Simulation summary

SiI₃CH₃_ads → SiI₂CH₃_ads + I_ads on silicon-terminated TiSi₂(111) with the C54 structure by r2SCAN+rVV10//rev-vdW-DF2 (remark: not checked against measurements) → ΔE of reaction with adsorbates at infinite separation -0.96 eV
gas-phase oxidative-addition pathway from RuCl₄ + H₂ to RuH₂Cl₄ by PW6B95-D3(BJ)//ωB97X-D3(BJ) (remark: the same calculation in ωB97M-V missed its lab check on transition metals' reaction enthalpies; a ground state's spin is unsure; a structure keeps a stray imaginary mode; spin-contaminated; a species has a lower, rearranged form; the bond is only partly broken in the product) → enthalpy of reaction at 298 K 97.9 kJ/mol
Li₂RhAl [F4̄3m, #216] by RPBE + Boltzmann transport with electron-phonon scattering (remark: the same calculation in r2SCAN missed its lab check on Hall coefficients for a constant mean free path) → low-field Hall coefficient R0 at T = 295 K 0.476 ×10⁻¹⁰ m³/C, Hall mobility limited by electron-phonon scattering at T = 295 K 6.2 cm²/Vs
α-Al₂O₃, substitutional C impurity at the Al site, spin-1/2 center with charge 0 and roughly C3 symmetry by PBEsol on HSE06 geometries → combined contribution of all aluminum atoms to the net spin magnetisation 0.05 electrons, combined contribution of all carbon atoms to the net spin magnetisation 0.67 electrons, combined contribution of all oxygen atoms to the net spin magnetisation 0.28 electrons
gaseous BF2Br, name: bromodifluoroborane by CCSD(T)//ωB97X-D3(BJ) → vertical ionisation energy (VIE) 11.79 eV, first adiabatic ionization energy 11.43 eV
reaction Ti(N(CH3)2)4(g) + 1/2 [AlCl3]2(g) + 3/2 H2(g) → TiAl(s) + 2 HN(CH3)2(g) + 2 CH3NCH2(g) + 3 HCl(g) by optB88-vdW//rev-vdW-DF2 (remark: this method missed its lab check, putting depositions too far uphill) → ΔE_elec of reaction 7.49 eV, free energy change of the reaction at 200 °C, 1 bar of each gas 4.49 eV, free energy change of the reaction at 300 °C, 1 bar of each gas 3.90 eV, free energy change of the reaction at 400 °C, 1 bar of each gas 3.32 eV
Al(Me-amd)I2(a) → AlI₂(a) + Me-amd(a) over Al₃Sc(111) with Al/Sc termination, Me-amd: N,N'-dimethylacetamidinate by rev-vdW-DF2 (remark: this method missed its lab check; an adsorbate has partly split; DFT didn't follow the whole path) → energy barrier for the surface reaction from the adsorbed initial state 0.86 eV
intermediate in the gas-phase ligand metathesis TiF₄ + BH₃ → TiHF₃ + BH₂F, singlet state, old and new bonds both present by r2SCAN-D4//ωB97X-D3(BJ) (remark: not checked against measurements) → enthalpy relative to the separated reactants at 298 K -50.3 kJ/mol